When a surface Ge atom (bonded to Cl and 2 Ge, and to F of the adsorbate; 2.1 Å below the adsorbate-free surface's top heavy atom) beside reacted XeF2 (split into Xe (with no bond to the surface), F (on Ge and Si) and F (on Si)) on Si0.5Ge0.5(100)-2×1 with 1 ML of Cl (one on every dimer atom) (adsorption density 0.82 nm⁻²) is calculated with HSE06 ΔSCF on r2SCAN+rVV10 geometries (remark: its lab check passed, but had no case like this; one random arrangement of the alloy; a 3p hole stands in for the 3d one; other products may be lower), the E_B(Ge 3d5/2) (adsorbate-free surface E_vac = 0, calibrated to one experimental line) is 36.93 eV and the ΔE_B(Ge 3d5/2) relative to the substrate line is 1.82 eV.
We ran PBEsol ΔSCF on r2SCAN+rVV10 geometries on a surface Ge atom (bonded to 3 Ge, and to Si of the adsorbate; 0.5 Å below the adsorbate-free surface's top heavy atom) beside reacted SiI4 (split into I2Si (on Ge) and 2 × I (on Ge)) on p(2×2) asymmetric-dimer reconstruction of clean Ge(100) (adsorption density 0.78 nm⁻²) (remark: its lab check passed, but had no case like this; a 3p hole stands in for the 3d one; other products may be lower) and found that its E_B(Ge 3d5/2) (adsorbate-free surface E_vac = 0, calibrated to one experimental line) is 33.59 eV and its ΔE_B(Ge 3d5/2) relative to the substrate line is -0.23 eV.